Computed values

We ran r²SCAN on an In atom (bonded to 6 O; 2.83 Å from the defect) at interstitial H (charge +1; as a hydroxyl; nearest metals Ga at 2.5 Å, In at 2.7 Å, In at 2.7 Å, In at 2.8 Å and Zn at 3.1 Å) in amorphous InGaZnO4 of low density (5.53 g/cm³) (remark: not checked against measurements; a learned potential made the glass; without the cell's charged background, about 0.2 eV higher per unit of positive charge; with the core hole its sign may differ) and found that its initial-state contribution to the In 1s binding energy shift from the average over In atoms in the defect-free film is -0.11 eV and its In 1s binding energy shift in the initial-state approximation, relative to the same atom without the defect is 0.07 eV.